Simulation summary

With r2SCAN meta-GGA, we obtain for the (103) face of Y2GaIrW2O12 [P21, monoclinic] (on: cation) an energy of adsorption of H2O at a metal or metalloid ion site of -1.75 eV, an energy of adsorption of NH3 at a metal or metalloid ion site of -2.27 eV and an E_ads(H2O) − E_ads(NH3) on a metal or metalloid ion of 0.51 eV.
With r2SCAN+rVV10, we obtain for a neutral Se vacancy in LuCdAsSe [P63mc] a change in total supercell magnetisation on introducing a vacancy of 0.00 Bohr magnetons.
Calculations on Ni3Ge2 [Cmcm, orthorhombic] with r2SCAN meta-GGA yield a density of 8.76 g/cm^3, an energy relative to competing phases of 25 meV atom⁻¹, a cohesive energy (E_coh) of 4.59 eV per atom and a Fermi-level density of states of 0.35 per eV per atom.
With r2SCAN meta-GGA, we obtain for the (111) face of ZrZnGa2 [P4/mmm, tetragonal] an E_vac − E_F of 4.45 eV.